| compound | symmetry | system | method | remark | formation enthalpy [eV atom⁻¹] | observed |
|---|---|---|---|---|---|---|
| hexagonal NiMn | P-6m2, No. 187 | - | PBEsol | doubtful | 0.0 | - |
| cubic Sr2CoWS6 | Fm-3m, No. 225 | - | PET-OMat-S (machine-learned potential) | - | -0.9 | - |
| hexagonal LiIO3 (lithium iodate) | P63, No. 173 | - | PBEsol | - | -1.1 | formation enthalpy -120.31 kcal/mol, or -1.0434 eV/atom (298 K) |
| CdAs2SnS6 | - | two-dimensional crystal | PET-MAD-S 1.6 (machine-learned potential) | - | -0.3 | - |
| Al8P7As | Cm | - | LDA | doubtful: it includes the strain energy of another functional's geometry | -0.6 | - |
| orthorhombic Zr3GeO8 | Amm2, No. 38 | - | PBEsol | doubtful: it includes the strain energy of another functional's geometry | -3.0 | - |
| SnCdO2 | P4mm | - | LDA | doubtful: it includes the strain energy of another functional's geometry | -1.2 | - |
| Mn2CoSn | F-43m | - | MACE-MPA-0 (machine-learned potential) | - | 0.0 | - |
| Sr2HfZrO6 | Amm2 | - | MACE-MPA-0+D3(BJ) (machine-learned potential) | - | -3.5 | - |
| monoclinic PdNi3Ag2Sn2 | Pm, No. 6 | - | PBEsol | doubtful: it includes the strain energy of another functional's geometry | -0.1 | - |
| monoclinic ordered Ga1.5Al0.5S3 | Cm, No. 8 | - | PBE | - | -0.7 | - |
| GaBP2 | P-4m2 | - | MACE-MPA-0 (machine-learned potential) | - | -0.2 | - |
| Al2PAs | R3m | - | rSCAN | - | -0.7 | - |
| orthorhombic Ba2CrO4 | Pnma, No. 62 | - | PBE+U | - | -2.8 | - |
| trigonal AuCuSn2 | P-3m1, No. 164 | - | PET-OMat-S (machine-learned potential) | - | -0.1 | - |
| orthorhombic WReS2Te2 | Pmn21, No. 31 | - | PET-OMAD-S (machine-learned potential) | doubtful: it includes the strain energy of another functional's geometry | -0.3 | - |
| rhombohedral Si2CGe | R3m, No. 160 | - | PBE+D3 | - | 0.4 | - |
| hexagonal WNb2CN2 | P-6m2, No. 187 | - | SCAN | doubtful: it includes the strain energy of another functional's geometry | -0.7 | - |
| trigonal ordered W0.5Mo0.5S1.5Se0.5 | P3m1, No. 156 | - | PBE+D3(BJ) | - | -0.9 | - |
| monoclinic ZrNb2IrSi4 | Pm, No. 6 | - | PET-OMAD-S (machine-learned potential) | - | -0.6 | - |
| trigonal NbMoSe3Te | P3m1, No. 156 | - | PBE+D3(BJ) | - | -0.6 | - |
| monoclinic In2GaSb3 | Cm, No. 8 | - | MACE-MPA-0 (machine-learned potential) | - | -0.1 | - |
| monoclinic YNbO4 (yttrium niobate) | P2/c, No. 13 | Pc before optimization | PBE | - | -3.2 | - |
| rhombohedral ordered In0.5Ga0.5Sb0.5As0.5 | R3m, No. 160 | - | PBE | - | -0.1 | - |
| orthorhombic Pd5NiGe3 | Amm2, No. 38 | - | BLYP | doubtful: it includes the strain energy of another functional's geometry | -0.3 | - |
| trigonal NbSi3C2Ge2 | P3m1, No. 156 | - | PET-OMAD-S (machine-learned potential) | doubtful: it includes the strain energy of another functional's geometry | 0.2 | - |
| rhombohedral Ti3AlO6 | R3, No. 146 | - | rSCAN | doubtful: it includes the strain energy of another functional's geometry | -3.2 | - |
| Cu2MgSnS4 | P-3m1 | - | MACE-MPA-0 (machine-learned potential) | - | -0.4 | - |
| monoclinic ordered InP0.5Sb0.5 | Cm, No. 8 | - | LDA | - | 0.0 | - |
| TcO2 | P42/mnm | - | PBEsol | - | -1.5 | TcO2 (P21/c): formation enthalpy -431 kJ/mol |
| tetragonal IrCo2NiPt4 | P4/mmm, No. 123 | - | PET-OMat-S (machine-learned potential) | - | 0.1 | - |
| B4N3Sb | P3m1 | - | PBEsol | - | -0.3 | - |